First-principles data

Compound; System; Functional; Length of the shortest adsorbate-to-surface N-Ru bond [Å]
BuNH2 adsorbed on bare Ru(0001); non-dissociative adsorption, θ = 0.99 nm⁻²; vdW-DF2; 2.32